Computed values

| Crystal | Space group | Theory | Result |
|---|---|---|---|
| F17 La5 Sr1 | P1 | DFT-r2SCAN | valence-band hole effective mass at an angle of 2° to c 1.9 m0; hole effective mass mh* at 12° from [010] 14 m0; hole mass 12° off the bc-plane normal 19 m0 |
| Ba6 S5 Se1 | C2/m | r²SCAN+rVV10 | hole effective mass along a direction 10° from [10−1] 0.84 m0; m*h,b 0.95 m0; hole effective mass along a direction 10° from [101] 0.96 m0 |
| Li2TaNbO4 | P-6m2 | DFT-r2SCAN | in-plane (ab) hole effective mass 0.63 m0; hole effective mass along c 2.9 m0 |
| Ag1 F6 Ir1 Sr1 | P-31c | DFT-r2SCAN | in-plane (ab) hole effective mass 10 m0; hole effective mass along c 14 m0 |
| As2 Li3 Lu1 | P-3m1 | DFT-r2SCAN | in-plane (ab) hole effective mass 0.96 m0; hole effective mass along c 0.13 m0 |
| Co1 Cs2 O4 Pd1 | C2/m | r²SCAN+U+rVV10 | effective mass of holes normal to the (100) plane 1.2 m0 |
| Ba1 K2 Te4 U1 | P2/m | r²SCAN+rVV10 | m*h,b 0.49 m0; [101] hole mass 25 m0 |
| C17H19IN2O | P-1 | r²SCAN+rVV10 | hole effective mass mh* at 10° from [010] 11 m0; hole effective mass along a direction 10° from [10−1] 35 m0 |
| SrGaF5 | I4/m | DFT-r2SCAN | in-plane (ab) hole effective mass 26 m0; hole effective mass along c 7.6 m0 |
| Na4 Pr1 Pu3 S8 | R-3m | DFT-r2SCAN | in-plane (ab) hole effective mass 31 m0 |
| H2 K1 S4 | P1 | r²SCAN+rVV10 | hole effective mass along a direction 11° from [110] 1.2 m0; hole effective mass along a direction 14° from [1−10] 4.9 m0; hole effective mass perpendicular to the ab plane 22 m0 |
| C3H10N9NaO5 | Pc | r²SCAN+rVV10 | m*h,b 3.6 m0; hole effective mass along c 14 m0 |
| C10H13BrN2O4 | P21 | r²SCAN+rVV10 | m*h,b 2.6 m0; m*h,a 9.7 m0 |
| Ca1 Cr1 Ni1 O9 P2 | Pnma | r²SCAN+U | m*h,b 2.1 m0; hole effective mass along c 6.7 m0; m*h,a 15 m0 |
| Cl5 Cs1 Tl2 Zn1 | I4/mcm | r²SCAN+rVV10 | in-plane (ab) hole effective mass 0.94 m0; hole effective mass along c 12 m0 |
| Cr1 Fe3 Ni2 O24 P6 | R3 | r²SCAN+U | in-plane (ab) hole effective mass 3.4 m0; hole effective mass along c 35 m0 |
| Rb3SiF7 | P4/mbm | DFT-r2SCAN | in-plane (ab) hole effective mass 3.5 m0; hole effective mass along c 14 m0 |
| O6 Pu2 Th1 | P-3m1 | DFT-r2SCAN | in-plane (ab) hole effective mass 4.7 m0; hole effective mass along c 31 m0 |
| K2Hf(BO3)2 | R-3m | DFT-r2SCAN | in-plane (ab) hole effective mass 1.2 m0; hole effective mass along c 33 m0 |
| F8 Hg2 K1 | C2/m | r²SCAN+rVV10 | hole mass 10° off the bc-plane normal 5.4 m0; m*h,b 28 m0 |
| Nd2ZrSe5 | Pnma | DFT-r2SCAN | hole effective mass along c 0.36 m0; m*h,b 0.61 m0; m*h,a 0.88 m0 |
| technetium tetrabromide (TcBr4) | Pbca | r²SCAN+rVV10 | m*h,b 13 m0; hole effective mass along c 17 m0 |
| F2 La2 S1 Se1 | P4mm | DFT-r2SCAN | in-plane (ab) hole effective mass 1.3 m0; hole effective mass along c 1.3 m0 |
| RhSnF6 | P-1 | DFT-r2SCAN | hole effective mass along a direction 20° from [01−1] 2.8 m0; hole effective mass along a direction 22° from [110] 7.0 m0; hole effective mass along a direction 9° from [1−1−1] 13 m0 |
| P1 Rb1 Sn1 | P63mc | r²SCAN+rVV10 | in-plane (ab) hole effective mass 1.9 m0; hole effective mass along c 0.17 m0 |
| As2 Be1 Ge1 | I-42d | DFT-r2SCAN | in-plane (ab) hole effective mass 0.31 m0; hole effective mass along c 0.34 m0 |
| Cr2 Ga1 K1 O8 | C2/m | DFT-r2SCAN | m*h,b 1.4 m0; mh* (42° from a) 4.7 m0; hole eff. mass (42° from ab-plane normal) 16 m0 |
| Ba2 O6 Sr1 U1 | P21/c | DFT-r2SCAN | m*h,b 2.9 m0; mh* (10° from a) 3.1 m0; hole eff. mass (10° from ab-plane normal) 4.6 m0 |
| O8 P2 Pb1 Tc1 | C2/m | DFT-r2SCAN | m*h,a 2.7 m0; m*h,b 4.8 m0 |
| La3ScO6 | Cmc21 | DFT-r2SCAN | hole effective mass along c 2.1 m0; m*h,b 4.9 m0; m*h,a 22 m0 |
| RbNa2Ag3Sb2 | R-3m | r²SCAN+rVV10 | in-plane (ab) hole effective mass 0.33 m0; hole effective mass along c 0.77 m0 |
| Nb1 O4 V1 | Cmm2 | r²SCAN+U | m*h,a 1.9 m0; hole effective mass along c 4.5 m0; m*h,b 5.1 m0 |